Within r²SCAN+rVV10, the (01-18) surface of rhombohedral BSe (R3m) (remark: may be polar) is found to have a surface energy σ of 0.8 J/m^2.